DFT results

Q: What does DD-PBE0 on HSE06 geometries give for a defect pair of a substitutional Pt dopant and a substitutional Zn dopant in diamond cubic Si (charge -1, spin 1/2, about Cs symmetry, nucleus: Pt with 3 Si at 2.32 to 2.34 Å and 1 Zn at 2.54 Å, part of the defect and with the most spin) (remark: transition-metal guests' couplings missed their lab check; sensitive to the k-mesh; much of the isotropic part may be the PAW potential's error; rough, as it's sensitive to the k-mesh; the orbital term is left out, and may be large)?
A: The isotropic ¹⁹⁵Pt hyperfine coupling a is -234 MHz.